Sc₂Co₃Al in P6₃/mmc, H interstitial / DFT-r2SCAN (remark: in a cell of 12 atoms) / H binding energy (one added atom) 0.15 eV / excess volume of the cell with one added H atom over the pristine cell 3.1 Å^3
TaMnRu₂ in Fm-3m / DFT-r2SCAN / atomic volume 15 Å^3/atom
Ga3O4F in Pnnm / DFT-r2SCAN / atomic volume 13 Å^3/atom
ScMnSi in P-62m / SCAN / magnetic moment 0.0 Bohr magnetons per atom
Sc3SbS6 in P-3 / r2SCAN+rVV10 / crystal density 3.30 g/cc / E_compound − E_competing phases 75 meV per atom / cohesive energy (E_coh) 5.04 eV atom⁻¹
In₃BO₆ in Pnma / DFT-HSE06 / E_form -1.8 eV atom⁻¹
HgCdO2 in P4122 / derived from HSE06, and from the study of doping limits (r2SCAN, against HSE06's band edges) / energy difference between the n-type and p-type doping limits 2.13 eV
LuCuThS₄ in P4₁22 / DFT-r2SCAN / E_form -1.8 eV atom⁻¹
ZrTi₁₁O₂₄ in Cm / DFT-HSE06 / calculated band-gap energy 4.4 eV
Nd(HF)(BF₄)₂F in P2₁/m, neutral missing B atom, boron chemical potential at its upper limit / DFT-r2SCAN / defect formation enthalpy ΔHf 13.7 eV
Zr6Al2O in Fm-3m / DFT-r2SCAN / crystal density 5.92 g/cc / cohesive energy (E_coh) 5.78 eV atom⁻¹ / DOS at EF 0.16 per eV per atom
Mn3V2O10 in C2/m / r2SCAN+rVV10 / crystal density 3.51 g/cc / E_compound − E_competing phases 147 meV per atom / cohesive energy (E_coh) 5.44 eV atom⁻¹
Ag₂InTe₃ in Imm2 / DFT-r2SCAN / bulk modulus B 43 GPa
BaPbHf₂O₆ in R3 / G0W0 with spin-orbit coupling / calculated band-gap energy 5.0 eV
LiAl5O2N4 in P2/m / DFT-r2SCAN / atomic volume 10 Å^3/atom
Dy₂Mg₂NiCuBi₄ in R3m / HSE06+D3 / atomic volume 23 Å^3/atom
Cs₄Au₃ in R-3m, (01-15) facet / r2SCAN+rVV10 / surface energy σ 0.2 J/m^2
K3YIr2Te6 in C2/m / r2SCAN+rVV10 / magnetic moment 0.0 Bohr magnetons per atom
RbNbS₂ in P6₃/mmc / DFT-r2SCAN / atomic volume 21 Å^3/atom
Ca11CuCo8Ge12O48 in C2 / r2SCAN+U / magnetic moment 0.0 Bohr magnetons per atom
ordered CdTe₀.₅S₀.₅ in I-42d / DFT-r2SCAN / shear modulus G 16 GPa / Young's modulus of elasticity 42 GPa
ordered Sn₀.₇₅Ge₀.₂₅S₂ in R-3m / r2SCAN+rVV10 / E_form -0.4 eV atom⁻¹
CsLi₂BaPt₂ in P4/nmm / r2SCAN+rVV10 / atomic volume 25 Å^3/atom
Hf2O3(OH)2 in P21/c / DFT-r2SCAN / magnetic moment 0.0 Bohr magnetons per atom